crystal, space group, case, functional, surface energy σ [J m⁻²]
RaF2, Fm-3m, "(110) surface, 9.0 Å film", PET-MAD-S 1.6+D3(BJ) (machine-learned potential), 0.6
Nb4Mo(110) surface, #87, 10.3 Å slab, SevenNet-l3i5 (machine-learned potential), 2.3